According to TASK, a Ge vacancy near the interface of SiO2 on Si0.75Ge0.25(110) strained to Si (2.9 Å into the Si0.75Ge0.25 from interface 1, at a site bonded to 1 Ge + 3 Si) (remark: one site in one model; shallow levels aren't counted) has a stable charge with the Fermi level at the VBM of Si0.75Ge0.25 of 0.00 e and a stable charge with the Fermi level at the CBM of Si0.75Ge0.25 of -2 e.